Within r²SCAN-D4//ωB97X-D3(BJ), the formation of WO(GeH₂Cl)Cl₃ from WOCl₄ and GeH₂ via gas-phase insertion (remark: the same calculation in ωB97M-V missed its lab check on transition metals' reaction enthalpies) is found to have a reaction enthalpy at 298 K of -178.8 kJ/mol. Within PBEsol with a finer k-mesh on r²SCAN+rVV10 geometries, a shorted capacitor of polar (Pca21) Hf0.5Zr0.5O2 (001) between Ta-ended TaN(111) electrodes (8 cation planes thick, ordered alloy, rock-salt TaN strained to fit the film, abrupt single-domain model, polarization counted from cubic fluorite, with 1/2 H added for each outermost cation at its top interface, polarized away from the top interface) (remark: the same calculation in HSE06 missed its lab check) is found to have an electron barrier (interface that the polarization points away from) of 0.75 eV, an electron barrier (interface that the polarization points toward) of 1.60 eV, a hole barrier (interface that the polarization points away from) of 3.31 eV and a hole barrier (interface that the polarization points toward) of 2.47 eV. Within ωB97M-V//r²SCAN+rVV10, the reaction Mg (adatom) + In (top layer) → Mg (top layer) + In (adatom) (incorporation of an adatom) on clean InAs(110) (1.57 nm² cell) (remark: not checked against measurements; includes a rearrangement of the surface) is found to have an incorporation energy (negative if favourable) of -0.80 eV. Within binary-encounter-Bethe (BEB) theory on G0W0 levels//ωB97X-D3(BJ), gaseous SiOCl2 (name: dichlorooxosilicon) (remark: not checked against measurements) is found to have a total electron-impact ionization cross section at 100 eV of 10.2 Å², a total electron-impact ionization cross section at 200 eV of 8.11 Å², a total electron-impact ionization cross section at 500 eV of 4.75 Å² and a total electron-impact ionization cross section at 1000 eV of 2.87 Å². An O atom (bonded to 2 Ga and 1 Zn; 2.82 Å from the defect) at interstitial H (charge -1; as H on metal; nearest metals Zn at 1.7 Å, Ga at 1.7 Å, Ga at 2.7 Å, Zn at 2.8 Å and Zn at 3.1 Å) in amorphous GaZnO_x (Ga/Zn = 1/2) was studied in r2SCAN (remark: not checked against measurements; a learned potential made the glass; usually not the lowest form at this charge; without the cell's charged background, about 0.2 eV higher per unit of positive charge; with the core hole its sign may differ), where its initial-state O 1s binding-energy shift (relative to its element's mean in the defect-free film) equals -0.17 eV and its initial-state O 1s binding-energy shift (relative to the same atom without the defect) equals -0.18 eV. An O atom (neighbours Zn at 2.02 Å (which has 4 O), In at 2.20 Å (6 O), In at 2.20 Å (5 O), In at 2.34 Å (6 O)) in amorphous InZnO_x (In/Zn = 2/1) (pristine, quenched model 6, 1 eV broadening, energies calibrated against the measured ZnO peak) was studied in LAK with a full core hole on r²SCAN geometries (remark: such values missed their lab check; a learned potential made the glass), where its onset of the O K-edge absorption (where the cross-section reaches 0.25 Mb) equals 531.30 eV, its centroid of the O K-edge absorption (over 528 to 548 eV) equals 537.97 eV, its peak energy of the O K-edge absorption (1st of 3 peaks) equals 533.9 eV, its peak energy of the O K-edge absorption (2nd of 3 peaks) equals 536.8 eV and its peak energy of the O K-edge absorption (3rd of 3 peaks) equals 538.8 eV. Within BEEF-vdW on rev-vdW-DF2 geometries, an ordered monolayer of the carboxylic acid C7H5F9O2 (R-COOH → RCOO* + ½ H2, R = 1H,1H,2H,2H-perfluorohexyl) on pristine (110) facet of Mo (1-molecule cell, 2.38 molecules/nm²) (remark: not checked against measurements) is found to have a work function of the uncoated surface of 4.79 eV. Within binary-encounter-Bethe (BEB) theory on G0W0 levels//ωB97X-D3(BJ), gaseous RuCpCl (name: chloro(cyclopentadienyl)ruthenium) (remark: not checked against measurements) is found to have a peak total electron-impact ionization cross section of 22.0 Å² and an electron energy at the peak of the ionization cross section of 71 eV. Within BEEF-vdW + harmonic transition-state theory on rescaled rev-vdW-DF2 geometries and vibrations, near-surface H diffusion into the Si-terminated PtSi(011) slab (axes b < a < c, the most weakly bound atom of an adsorbed layer of 10.1 H atoms/nm² (8 per cell), with the others left on the surface, from its most stable site on the surface to that up to 2.37 Å deep, no tunneling) (remark: not checked against measurements; metastable, as a structure with two adatoms bonded lies lower) is found to have a log10 of the rate constant in s⁻¹ (200 °C) of -1.5, a log10 of the rate constant in s⁻¹ (300 °C) of 1.0 and a log10 of the rate constant in s⁻¹ (400 °C) of 2.8. Hf-site Ba paired with O-site F in monoclinic hafnia in P2₁/c (O site with 3 Hf ligands, mean bond length 2.08 Å, net spin moment 1 μB when the charge is -2 and 0 μB when it is -3) was studied in HSE06 (remark: it has rearranged away from the named sites; one charge is never the lowest (negative U)), where its transition level above valence band (-2/-3) equals 5.54 eV and its transition level below conduction band (-2/-3) equals 0.18 eV. Within r²SCAN+rVV10, the etch step (*N)(*O)2Si(NH2) + HF(g) + NH3(g) → (*N)(*O)2SiF + NH3(g) + NH3(g) (HF replacing NH2, with NH3 as the proton's relay) on a-Si₂N₂O (1.7 NH₂ nm⁻², 3.4 OH nm⁻², 3.4 NH nm⁻²) (Si site with initial bond lengths Si-O 1.63, 1.64 Å and Si-N 1.71, 1.72 Å, breaking the 1.71 Å bond, 1.18 nm² cell) (remark: its edge-sharing tetrahedra may be unusually reactive; one patch of a glass that a learned potential made; one site of one small amorphous model; the surface is metastable, as it has a lower form) is found to have a highest occupied level of the slab (after the step, with any gaseous product gone, relative to vacuum) of -6.01 eV, a lowest unoccupied level of the slab (after the step, with any gaseous product gone, relative to vacuum) of -1.53 eV and a change in the cell's outward dipole (after the step, with any gaseous product gone, from the surface before the step) of -0.28 e Å. Within harmonic transition-state theory on RPBE//rev-vdW-DF2, Al(N(CH₃)₂)2(ads) → Al(N(CH₃)₂)(ads) + N(CH₃)₂(ads) on NiAl(100), Al termination is found to have a log10 of the forward rate constant in s⁻¹ (200 °C) of 3.8, a log10 of the forward rate constant in s⁻¹ (300 °C) of 5.5, a log10 of the forward rate constant in s⁻¹ (400 °C) of 6.7 and a log10 of the backward rate constant in s⁻¹ (300 °C, per site at unit coverages) of 3.8.